Calculated properties

We ran EAM (force field) on Fe₂Pt₃PdNi₂ in #25 and found that its atomic volume is 12.8 Å3/atom.
When La₂MgO₄ in #139 is calculated with DFT (PBE) (remark: doubtful: it includes the strain energy of another functional's geometry), the formation energy is -3.12 eV per atom.
We ran DFT-LDA on SnIn₂Te₄ in #119 and found that its DOS within ~0.2 eV of EF is 0.509 states/eV per atom.
When TaW₃ in #166 is calculated with DFT (PBE) (remark: doubtful: it includes the strain energy of another functional's geometry), the formation energy is 0.45 eV per atom.
When HfGe₂SiO₈ in #10 is calculated with DFT (PBEsol), the density is 6.817 g/cm^3, the nearest-neighbor distance averaged over all atoms is 1.871 Å, the lattice parameter a is 4.444 Å, the b lattice parameter is 2.922 Å, the unit-cell parameter c is 9.002 Å and the ∠(a, c) of the conventional cell is 90.26 deg.
When Hg₃SSeTe in #156 is calculated with DFT (PBE) (remark: without LO-TO splitting), the highest phonon wavenumber at q = 0 (without LO–TO splitting) is 221 1/cm.
When Mo₂CSi in #166 is calculated with DFT (PBE), the DOS within ~0.2 eV of EF is 0.755 states/eV per atom and the average Fermi velocity is 3.949 10⁵ m/s.
We ran r2SCAN meta-GGA on Cu₂InAlO₄ in #164 and found that its electron band mass is 0.55 mₑ.